At the binary-encounter-Bethe (BEB) theory on Hartree-Fock orbitals with an ωB97M-V threshold level, gaseous WOS (name: oxosulfidotungsten) (remark: not checked against measurements; Hartree-Fock's electronic state may differ from DFT's; a ground state's spin is unsure; spin-contaminated) shows an electron collisional ionisation rate coefficient in a Maxwellian plasma with kT_e = 2 eV of 5.4e-16 m³/s, an electron collisional ionisation rate coefficient in a Maxwellian plasma with kT_e = 3 eV of 3.5e-15 m³/s, an electron collisional ionisation rate coefficient in a Maxwellian plasma with kT_e = 5 eV of 1.9e-14 m³/s and an electron collisional ionisation rate coefficient in a Maxwellian plasma with kT_e = 10 eV of 8.3e-14 m³/s.

At the GGA-PBEsol level, an aluminum self-interstitial in Al5W (No. 182) (remark: not checked against measurements) shows an effective energy of formation of the defect at 300 °C, stoichiometric crystal of 4.50 eV.

At the harmonic transition-state theory on rev-vdW-DF2 level, WCl6(a) + Si(a) → WCl5(a) + SiCl(a) on tetragonal WSi2(112) (Si-terminated) (remark: this method missed its lab check on barriers) shows a log10 k_fwd (s⁻¹ per site, unit coverages) at 200 °C of 4.7, a log10 k_fwd (s⁻¹ per site, unit coverages) at 300 °C of 6.1, a log10 k_fwd (s⁻¹ per site, unit coverages) at 400 °C of 7.1 and a log10 of the site-normalized backward rate constant in s⁻¹ at unit coverages, 300 °C of -1.9.

At the rev-vdW-DF2 level, SiCl3CH3/C54-TiSi2(111) (Si-terminated) (remark: this method missed its lab check on binding energies) shows a harmonic Gibbs free energy of adsorption at 10 Pa and 200 °C of 0.82 eV, a harmonic Gibbs free energy of adsorption at 10 Pa and 300 °C of 1.06 eV and a harmonic Gibbs free energy of adsorption at 10 Pa and 400 °C of 1.29 eV.

At the ωB97M(2)//PBE0-D3(BJ) level, the gas-phase reaction AlMe2(nBu) → AlHMe2 + C4H8 (C4H8: 1-butene) (remark: the same calculation in ωB97M-V missed its lab check) shows a single-step barrier height in enthalpy at 298 K of 122.4 kJ/mol.

At the r²SCAN+rVV10 level, the etch step (*Si)2(*SiI)SiI + HI(g) → (*Si)(*SiI)SiI2 + *SiH (HI breaking the Si-Si back bond) on I-terminated Si(100)-(2×1) (one I per dimer atom) (1.18 nm² cell) (remark: includes the strain of a crowded layer) shows a Δμ_⊥ per cell (initial surface → TS, outward positive) of -0.08 e Å, a charge q on the reacting I at the TS geometry by Hirshfeld partitioning of -0.12 e, a charge q on the reacting H at the TS geometry by Hirshfeld partitioning of -0.04 e and a change Δp in the outward component of the cell's electric dipole moment from the starting surface to the final state with products adsorbed of 0.01 e Å.

According to r²SCAN ΔSCF, a Ga atom (neighbours O at 1.79, 1.86 and 1.87 Å; H at 1.61 Å; nearest metal In at 2.99 Å; 1.61 Å from the defect) at an O vacancy holding two H (charge +2; as one H on metal and a hydroxyl; the missing O was bonded to 1 In and 2 Ga; nearest metals In at 1.8 Å, Ga at 1.8 Å, Ga at 2.7 Å, Ga at 2.9 Å and Ga at 3.5 Å) in In-Ga-O in the amorphous phase (In:Ga at. ratio 3:1) (remark: not checked against measurements; a learned potential made the glass; without the cell's charged background, about 0.2 eV higher per unit of positive charge) has a Ga 2p core-level shift (CLS) from the mean Ga binding energy in the pristine film of 0.00 eV.

According to B2GP-PLYP-D3(BJ)//ωB97X-D3(BJ), the ionizing collision of an electron with a free AlH3 molecule producing AlH2 + H⁺ + 2e (remark: not checked against measurements) has a thermodynamic threshold energy at 0 K of 17.09 eV.

According to PBE0-D3(BJ)//ωB97X-D3(BJ), the gas-phase dissociative ionization e⁻ + NbS → Nb⁺ + S + 2 e⁻ (remark: not checked against measurements; an atom's spin-orbit lowering may be too small) has a thermodynamic threshold energy at 0 K of 12.15 eV.

At the ωB97M-V//ωB97X-D3(BJ) level, gaseous GeBr2 (name: dibromogermylene) shows a bromine 4p content of the orbital vacated by vertical electron removal of 61 %, a germanium 4s content of the orbital vacated by vertical electron removal of 20 %, a germanium 4p content of the orbital vacated by vertical electron removal of 17 % and a r.m.s. radius of the orbital that loses an electron on vertical ionisation of 2.1 Å.

According to HSE06 on r²SCAN+rVV10 geometries, h-BN-like AlN with 66.7% Ga substitution on the cation sublattice, layers constrained to be planar (stress-free, one quasi-random Ga32Al16N48 cell) (remark: this method missed its lab check) has a calculated VBM–CBM gap (counting any defect levels) of 3.29 eV.

According to transition-state theory on rev-vdW-DF2//r²SCAN+rVV10, trimethylaluminium adsorbed on a full inhibitor layer of bis(dimethylamino)dimethylsilane (bound by SiMe2(NMe2)2 + H* → SiC4H12N* + C2H7N; 1.8 per nm²), less one molecule per cell, on amorphous Al2O3 with 7.2 OH/nm² (1.11 nm² cell, gas at 10 Pa) (remark: not checked against measurements; one patch of a glass that a learned potential made; the slab has a lower form; with estimated vibrations) has a log10(equilibrium coverage) of the molecularly adsorbed species at 250 °C, as a fraction of sites and with reactions neglected of -0.5.

According to r²SCAN, a Ga atom (bonded to 5 O; 3.90 Å from the defect) at an O vacancy (charge 0; the missing O was bonded to 2 Ga and 2 Zn; nearest metals Ga at 1.5 Å, Ga at 1.7 Å, Zn at 2.5 Å, Zn at 2.6 Å and Ga at 3.3 Å) in amorphous Ga-Zn oxide (Ga:Zn = 5:1) (remark: such values missed their lab check; a learned potential made the glass; the sign means little, as η is near 1) has a gallium-71 quadrupolar coupling C_Q of -10.3 MHz and an EFG tensor asymmetry of 0.96.

According to HSE, an O vacancy with added H near the interface of amorphous SiO2 on amorphous InGaZnO4 (model 2) (2.1 Å into the amorphous InGaZnO4 from interface 2) (remark: one site in one model; shallow levels aren't counted; the passivant doesn't stay bonded at the defect; its depth differs with its charge) has a stable charge state q for any E_F in the a-InGaZnO4 gap of 3 e.

According to PBEsol ΔSCF on r²SCAN+rVV10 geometries, a Cl atom (bonded to Mo, and to Al of the surface; one of 2 alike) of intact adsorbed MoO2Cl2 on bare, unpassivated (110) NiAl (coverage 1.08 per nm²) (remark: not checked against measurements) has a Cl 2p3/2 CLS vs. Mo-bonded Cl in gas-phase MoO2Cl2 (WF of the adsorbate-free surface added) of -3.19 eV.

According to transition-state theory on r²SCAN+rVV10, the reaction H* + H* → H2(g) (recombinative desorption) at the two atoms of one dimer (Ge-H and Ge-H) on H-covered Si(001)-2×1, with its top three layers of Ge (2.36 nm² cell) (remark: this method missed its lab check on barriers; a higher saddle may lie on the way; other bonds change too; the surface rearranged as it relaxed) has a base-10 logarithm of the barrier-crossing rate constant in s⁻¹ at 400 °C of -2.5, a base-10 logarithm of the barrier-crossing rate constant in s⁻¹ at 600 °C of 1.2, a base-10 logarithm of the barrier-crossing rate constant in s⁻¹ at 800 °C of 3.6 and a base-10 logarithm of the barrier-crossing rate constant in s⁻¹ at 1000 °C of 5.2.